Ni2PdIrSi4 (space group No. 6) by PET-OMat-S (machine-learned potential) => bulk modulus K 170 GPa
Nb2Ti3N5 (space group No. 166) by PET-MAD-S 1.6 (machine-learned potential) => bulk modulus K 255 GPa
Cu2HgCl4 (space group I-42m) by GFN1-xTB (tight binding) (remark: doubtful: it relaxed to a cell whose proportions differ from the given one's by over 8%) => bulk modulus K 17 GPa
TiWIr2 (space group P4/mmm) by MACE-MPA-0 (machine-learned potential) => bulk modulus K 254 GPa
NbW2RuO8 (space group No. 65) by MACE-MPA-0 (machine-learned potential) (remark: doubtful: it relaxed to a cell whose proportions differ from the given one's by over 8%) => bulk modulus K 178 GPa
SnTe (space group No. 225), lattice fixed to that of GeTe by PET-MAD-S 1.6 (machine-learned potential) => bulk modulus K 103 GPa; vs observed: unstrained SnTe (cubic, Fm-3m): bulk modulus 43.5 GPa (300 K)
InGa3Sb4 (space group P-4m2) by PET-OMat-S+D3(BJ) (machine-learned potential) => bulk modulus K 48 GPa
NiMnCa2O6 (space group No. 123) by PET-OMat-S (machine-learned potential) => bulk modulus K 118 GPa